DFT results

bare Ru(0001), reaction Ru(acac)3 → Ru(acac)2* + acac* (Ru(acac)3 = tris(acetylacetonato)ruthenium) at a full inhibitor layer of acetic acid (bound by AcOH → C2H3O2* + ½ H2; 7.6 per nm²), less one molecule per cell,, 1.57 nm² cell, gas at 10 Pa / transition-state theory on r2SCAN+rVV10 (remark: not checked against measurements; a surface atom is drawn up, over an unknown barrier; from a constrained structure, not a true saddle; with estimated vibrations) / log10(ν / s⁻¹) of the reaction out of the adsorbed state at 250 °C: 8.6 / lg(k/s⁻¹) for the reaction starting from the adsorbed state, 250 °C: -51.4
amorphous HfO2 with 6.7 OH per nm², carrying the product of Ru(tmm)(CO)3 → Ru(tmm)(CO)2* + CO, H2 adsorbed, lateral cell area: 1.19 nm² / transition-state theory on r2SCAN+rVV10 (remark: not checked against measurements; one patch of a glass that a learned potential made) / activation energy of non-dissociative desorption at 250 °C (Arrhenius): 0.04 eV / log₁₀ of the Arrhenius prefactor for desorption of the intact molecule, in s⁻¹, at 250 °C: 13.0 / log10 of the first-order rate constant for molecular desorption in s⁻¹ at 150 °C: 12.5 / log10 of the first-order rate constant for molecular desorption in s⁻¹ at 250 °C: 12.6 / log10 of the first-order rate constant for molecular desorption in s⁻¹ at 350 °C: 12.7 / log10 of the first-order rate constant for molecular desorption in s⁻¹ at 450 °C: 12.7
bare TiN(100) slab, reaction CCTBA → Co2(CO)5(C6H10)* + CO* (CCTBA = dicobalt hexacarbonyl tert-butylacetylene) at a full inhibitor layer of butanethiol (bound by BuSH → C4H9S* + ½ H2; 5.6 per nm²), less one molecule per cell,, 1.78 nm² slab cell, gas phase at 10 Pa / transition-state theory on optB88-vdW//r2SCAN+rVV10 (remark: not checked against measurements; from a constrained structure, not a true saddle; its electronic state is in doubt; the final products' energy is unknown; the reference layer relaxed to a lower form; with estimated vibrations) / log10 of the net turnover frequency in s⁻¹ at 150 °C, neglecting competing reactions: -51.9 / log10 of the net turnover frequency in s⁻¹ at 250 °C, neglecting competing reactions: -42.4 / log10 of the net turnover frequency in s⁻¹ at 350 °C, neglecting competing reactions: -35.9
amorphous SiO2 with 4.1 OH per nm², bis(N,N'-diisopropylacetamidinato)manganese adsorbed on a full inhibitor layer of (dimethylamino)trimethylsilane (bound by SiMe3(NMe2) + H* → SiC3H9* + C2H7N; 2.8 per nm²), 1.45 nm² cell / transition-state theory on ωB97M-V//r2SCAN+rVV10 (remark: not checked against measurements; one patch of a glass that a learned potential made; the slab has a lower form; with estimated vibrations) / activation energy of non-dissociative desorption at 250 °C (Arrhenius): 0.96 eV / log10 of the first-order rate constant for molecular desorption in s⁻¹ at 150 °C: 8.5 / log10 of the first-order rate constant for molecular desorption in s⁻¹ at 250 °C: 10.7 / log10 of the first-order rate constant for molecular desorption in s⁻¹ at 350 °C: 12.2
clean tungsten (110) surface, tris(methylcyclopentadienyl)yttrium adsorbed on a full inhibitor layer of aniline (bound by aniline → C6H6N* + ½ H2; 2.7 per nm²), less one molecule per cell,, lateral cell area: 1.48 nm² / optB88-vdW//r2SCAN+rVV10 (remark: not checked against measurements) / adsorption energy of the intact molecule, negative when bound: -1.40 eV
bare Cu(111), reaction HfCl4 → HfCl3* + Cl* at a full inhibitor layer of benzoic acid (bound by PhCOOH → C7H5O2* + ½ H2; 5.4 per nm²), 1.48 nm² cell / r2SCAN+rVV10 (remark: not checked against measurements; an inhibitor lifts off the surface, over an unknown barrier; includes a rearrangement of the surface; the inhibitors move aside, over an unknown barrier; the top may be a constrained point on the way into the layer) / ETS relative to the separated reactants: 2.08 eV / change in transition-state energy on inhibition, inhibited minus uninhibited, most favourable site on each surface: 3.19 eV
clean platinum (111) surface, reaction Ru(dmpd)2 → C14H21Ru* + H* (by C-H scission; Ru(dmpd)2 = bis(2,4-dimethylpentadienyl)ruthenium), lateral cell area: 1.07 nm² / rev-vdW-DF2//r2SCAN+rVV10 (remark: not checked against measurements; its electronic state is in doubt) / reaction energy to the adsorbed products, relative to the separated reactants: -1.74 eV